DFT results

r2SCAN+rVV10 with HSE06 band edges gives OsSi(100)/HgCdTe2(001) [zincblende (100)] (remark: this method missed its lab check) a valence band lineup (OsSi measured from HgCdTe2) of 0.30 eV.
r2SCAN+rVV10 with HSE06 band edges predicts that Sr2Si(010)/BaMg2Bi2(0001) (remark: this method missed its lab check) has a valence band lineup (Sr2Si measured from BaMg2Bi2) of -0.16 eV.
r2SCAN+rVV10 with HSE06 band edges gives trigonal GeO2(10-11)/cubic C(110) (remark: this method missed its lab check) a valence band lineup (GeO2 measured from C) of -2.54 eV and a conduction band lineup (GeO2 measured from C) of -2.41 eV.
r2SCAN+rVV10 with HSE06 band edges gives Li2Se(111)/Cd2GeAs4(100) a valence band lineup (Li2Se measured from Cd2GeAs4) of -0.92 eV and a conduction band lineup (Li2Se measured from Cd2GeAs4) of 2.03 eV.
r2SCAN+rVV10 with HSE06 band edges gives Pbca ZnAs(100) on I-43d Bi4Ge3O12(100) a valence band lineup (ZnAs measured from Bi4Ge3O12) of 2.37 eV and a conduction band lineup (ZnAs measured from Bi4Ge3O12) of -1.17 eV.
r2SCAN+rVV10 with HSE06 band edges gives cubic C(100)/SrSnO3(010) a valence band lineup (C measured from SrSnO3) of 1.50 eV and a conduction band lineup (C measured from SrSnO3) of 3.23 eV.
r2SCAN+rVV10 with HSE06 band edges gives ZnAl2S4(100)/CsCuO(100) (remark: this method missed its lab check) a valence band lineup (ZnAl2S4 measured from CsCuO) of -0.91 eV and a conduction band lineup (ZnAl2S4 measured from CsCuO) of 0.32 eV.
r2SCAN+rVV10 with HSE06 band edges gives GeS(100)/BP(100) a valence band lineup (GeS measured from BP) of -0.05 eV and a conduction band lineup (GeS measured from BP) of -0.31 eV.
r2SCAN+rVV10 with HSE06 band edges predicts that GeAsSe(001)/MgSc2S4(100) has a valence band lineup (GeAsSe measured from MgSc2S4) of -0.25 eV and a conduction band lineup (GeAsSe measured from MgSc2S4) of -0.65 eV.
r2SCAN+rVV10 with HSE06 band edges gives BiPO4(10-10)/AlAs(110) a valence band lineup (BiPO4 measured from AlAs) of -3.10 eV and a conduction band lineup (BiPO4 measured from AlAs) of -0.17 eV.